DFT-PBEsol run on Pr2CuO4 (praseodymium cuprate) (I4/mmm), -1% uniaxial strain along [100] finished: c lattice constant = 11.73 Å, density ρ = 7.613 g/cm³, average nearest-neighbour interatomic distance = 2.151 Å, distance from praseodymium to the closest atom in its first coordination shell = 2.304 Å, maximum distance from Pr to its first-shell neighbors = 2.599 Å, average transverse strain = 0.376 % [experiment: unstrained Pr2CuO4 (tetragonal, I4/mmm): a = 3.95, c = 12.17 Å]
DFT-PBE run on ordered HfSn0.5Si0.5O4 (I-4m2), +1% biaxial strain in the (100) plane finished: c lattice constant = 6.481 Å, density ρ = 7.109 g/cm³, average nearest-neighbour interatomic distance = 1.855 Å, distance from hafnium to the closest atom in its first coordination shell = 2.061 Å, maximum distance from Hf to its first-shell neighbors = 2.260 Å, strain component in the direction normal to (100) = -0.953 %